First-principles data

Crystal & Symmetry & Theory & Remark & Result \\
\hline
MnFeNi2 & I-4m2 & MACE-MPA-0 (machine-learned potential) & not the ground state & single-crystal elastic constant C44 115.5 GPa; VRH Poisson's ratio 0.270; isotropic aggregate VP 5.807 km/s; transverse sound velocity vt of the polycrystalline aggregate 3.260 km/s; ΘD (elastic) 476.5 K \\
MgCdZn4O6 & R3 & SevenNet-0 (machine-learned potential) & - & single-crystal elastic constant C44 32.96 GPa; highest phonon frequency at q = 0 for the cell used in the calculation 535.2 1/cm; mixing enthalpy with respect to R3 MgZn2O3 and R3 CdZn2O3 -0.936 meV atom⁻¹ \\
Pb3SSeTe & P3m1 & PET-OMAD-S (machine-learned potential) & - & single-crystal elastic constant C44 42.86 GPa \\
Fe3Co2Ni & P4/mmm & MACE-MPA-0 (machine-learned potential) & - & single-crystal elastic constant C44 132.3 GPa; VRH Poisson's ratio 0.316; isotropic aggregate VP 6.043 km/s; transverse sound velocity vt of the polycrystalline aggregate 3.133 km/s; ΘD (elastic) 459.7 K \\